Calculated properties

Task: estimate the r²SCAN result for ScAlO3 (R3m, No. 160) (temperature: 300).
Answer: maximum directional lattice thermal conductivity at 300 K from the Boltzmann transport equation with r2SCAN 22.42 W/mK, isotropic average of the lattice thermal conductivity tensor at 300 K without isotopic disorder (phonon Boltzmann equation, r2SCAN meta-GGA) 21.15 W/mK, Γ_4ph/Γ_total of heat-carrying phonons at 300 K (r2SCAN, BTE) 4 % and phonon mean free path at which the normalized cumulative κ_L reaches 0.5 (BTE with r2SCAN, T = 300 K) 55.7 nm

Task: estimate the r²SCAN result for LiCN (Pnma, No. 62).
Answer: magnetic moment 0.00 μB/atom

Task: estimate the PBEsol, quasi-harmonic to first order result for CaCu4P2 (P42/mnm, No. 136).
Answer: average linear thermal expansion coefficient at 300 K (PBEsol) 15.5 ppm/K, linear thermal expansivity α averaged from 300 K to 1000 K using the PBEsol functional 16.4 ppm/K, Grüneisen γ (PBEsol, 300 K) 2.00 and PBEsol thermal pressure coefficient at 300 K 5.52 MPa/K

Task: estimate the GGA-PBEsol result for SrBi2O2F4 (I4/mmm, No. 139) (window: 120 400).
Answer: position of the strongest Raman peak between 120 and 400 cm⁻¹ 155 cm⁻¹, Raman efficiency of the most intense line between 120 and 400 cm⁻¹ 107.6 10⁻⁹ per cm and steradian, Raman efficiency summed over all non-longitudinal modes between 120 and 400 cm⁻¹ 235.4 10⁻⁹ per cm and steradian, area fraction of the most intense Raman band in the 120–400 cm⁻¹ range among all bands above 50 cm⁻¹ (excluding longitudinal modes) 41 % and maximum zone-center phonon frequency without the nonanalytic correction 477 cm⁻¹

Q: What does r²SCAN give for Rb2BaSnF6 (R3, No. 146)?
A: The clamped-ion dielectric permittivity ε(∞) is 2.42, the lowest optical phonon frequency at Γ is 76 cm⁻¹, the highest zone-centre vibrational frequency including the LO shift is 409 cm⁻¹ and the average frequency ω_avg of the polar lattice vibrations is 122 cm⁻¹.

Q: What does r²SCAN give for Sc2RhIr (Fm-3m)?
A: The volumetric mass density is 9.64 g/cm^3, the decomposition energy ΔE_d (compound minus competing phases) is -8 meV/atom and the DOS at the Fermi level is 0.27 per eV per atom.

Q: What does r²SCANh give for NaCa3NbN4 (P-1, No. 2)?
A: The ΔH_f is -1.16 eV per atom.

Q: What does r²SCAN give for Cs2RbLuF6 (Fm-3m, No. 225)?
A: The magnetic moment is 0.00 μB/atom.

Task: estimate the GGA-PBEsol result for TiN (P63/mmc, No. 194).
Answer: magnetic moment 0.00 μB/atom

Task: estimate the a learned potential, on a structure that the potential relaxed and DFT didn't result for SrCdSi (P-6m2, No. 187).
Answer: MLIP-relaxed volume (no DFT relaxation) 26.47 Å^3/atom, MLIP formation energy (MLIP-relaxed structure, no DFT relaxation) -0.335 eV per atom and energy relative to competing phases from a machine-learning potential, on a geometry optimized with the potential but not with DFT 58 meV/atom

Q: What does r²SCAN give for CaN8 (I4/mmm)?
A: The volumetric mass density is 1.47 g/cm^3, the decomposition energy ΔE_d (compound minus competing phases) is 39 meV/atom, the cohesive energy per atom is 4.68 eV per atom and the DOS at the Fermi level is 0.41 per eV per atom.

Task: estimate the r²SCAN result for HfVGe (I4/mmm).
Answer: rms electron velocity at the Fermi level 4.52 10⁵ m/s and ratio of the second-smallest to the smallest plasma frequency 2.6

Q: What does r²SCAN+rVV10 give for NaCu2Se2 (C2/m)?
A: The ΔH_f is -0.49 eV per atom.

As measured, NaClO3 (P213) has a refractive index of 1.5131 (G0_3, at 589 nm).
Task: estimate the r²SCAN, of the electrons alone, at long wavelengths result for cubic NaClO3.
Answer: n 1.525 and birefringence magnitude 0.000

Q: What does HSE give for CaBr2 (Pnma, No. 62)?
A: The theoretical E_g^dir is 4.98 eV.

Task: estimate the HSE result for LiNb2O4H (R-3m, No. 166).
Answer: theoretical E_g^dir 2.34 eV